Simulation summary

With HSE, we obtain for the (001) surface plane of barium uranium titanium oxide (BaUTiO6) [P2_1/c] (terminated by O over O and U, from the bulk band edges) a conduction band minimum below the vacuum level of 2.90 eV. Calculations on the neutral Np vacancy in actinium neptunium nitride (AcNpN3) [R-3c] (neptunium chemical potential at its upper limit) with r²SCAN yield a formation energy E_f of 9.22 eV. Calculations on a F atom occupying an O lattice site in magnesium zinc oxide (Mg3ZnO4) [P4/mmm] (Wyckoff site 2g, x = 0, y = 0, z = 0.25, growth conditions minimizing the defect's E_form) with r2SCAN with HSE06 band edges yield a defect formation energy at mid-gap of 0.46 eV. Calculations on FeTl2Cl2F2 [C2/m] with r2SCAN+U+rVV10 yield an E_form of -1.73 eV atom⁻¹. Calculations on the (10-11) surface of K3Mo2Br9 [P63/m] (ending in Br over K) with r2SCAN+U+rVV10 yield a site-projected magnetic moment of the outermost Mo atoms of 2.22 Bohr magnetons. With r2SCAN with HSE06 band edges, we obtain for the Al vacancy in alpha-aluminum fluoride [R-3c] a zero-phonon transition energy for electron capture by the q = -2 defect of 3.99 eV, a dFC (electron capture, initial charge state -2) of 2.17 eV, a ⟨ħω⟩ (e⁻ capture, initial q = -2) of 65 meV, a S (Huang–Rhys, lower bound) for e⁻ capture at q = -2 of 33.4, a classical ΔEb for nonradiative electron capture at charge -2 of 0.38 eV and a PL band maximum ħω_max for radiative capture of a CBM electron in charge state -2 of 1.82 eV. With r²SCAN, we obtain for interstitial Cu paired with a N atom occupying an O lattice site in α-alumina [R-3c] (remark: the host may rearrange around N_O–Cu_i(-2); the host may rearrange around Cu_i(-1)) a binding energy Eb for N_{O}¹⁻ + Cu_{i}¹⁻ → (N_{O}–Cu_{i})²⁻ (energy cost of separating the pair) of 0.25 eV. Calculations on the neutral Ge vacancy in CuAl2-type iron digermanide (germanium chemical potential at its upper limit) with r²SCAN yield an energy of formation with atoms fixed at their unrelaxed positions of 1.55 eV and a total magnetic moment change ΔM of 0.0 Bohr magnetons. Calculations on a P atom occupying a S lattice site paired with a F atom occupying a S lattice site in 2H-molybdenum disulfide [P6_3/mmc] with HSE yield a binding energy Eb for F_{S}¹⁺ + P_{S}¹⁻ → (F_{S}–P_{S})⁰ (energy cost of separating the pair) of 0.48 eV and a binding energy Eb for F_{S}⁰ + P_{S}¹⁻ → (F_{S}–P_{S})¹⁻ (energy cost of separating the pair) of 0.03 eV. Calculations on the (100) surface plane of cadmium zinc sulfide (CdZnS2) [Pmc2_1] (terminated by ZnS over CdS and, on the other side, terminated by CdS over ZnS) with r²SCAN yield an averaged surface energy E_surf of 0.44 J/m² and an average tensile surface stress (τ11 + τ22)/2 of 0.2 N/m. With r2SCAN+rVV10, we obtain for a random alloy of Mo0.85Hf0.15Se2 [R3m] an average Mo–Se nearest-neighbor distance of 2.54 angstrom and an average Hf–Se nearest-neighbor distance of 2.63 angstrom. Calculations on a Cl atom occupying an O lattice site in fergusonite yttrium niobate (frac. coords [0.16, 0.29, 0.66], Wyckoff symbol 8f) with r2SCAN with HSE06 band edges (remark: further charges may be stable) yield an E(1+/0) - E_VBM of 3.82 eV and an E_CBM - E(1+/0) of 1.42 eV. Calculations on Al on La's site next to interstitial O in hexagonal La2O3 [P-3m1] with r²SCAN (remark: the host may rearrange around Al_La–O_i(+2)) yield an E(2+/1+) - E_VBM of 0.12 eV. With r²SCAN, we obtain for the (001) surface plane of PdPt2 intermetallic [I4/mmm] (terminated by Pt over Pt) a vacuum work function of 5.79 eV. With r2SCAN with HSE06 band edges, we obtain for Li on Mg's site in Mg2HgS3 [Fdd2] (site 16b at 0.0 0.17 0.5, in the growth that favours it most) a defect formation energy at the valence band maximum (q = +1) of 0.60 eV, a defect formation energy at the valence band maximum (q = 0) of 1.16 eV and a defect formation energy at the valence band maximum (q = -1) of 1.74 eV. With r²SCAN, we obtain for the (110) surface plane of BeAg2GeSe4 [I-4] (terminated by Se over AgGe and, on the other side, terminated by Se over AgBe) an averaged surface energy E_surf of 0.47 J/m² and an average tensile surface stress (τ11 + τ22)/2 of 0.7 N/m.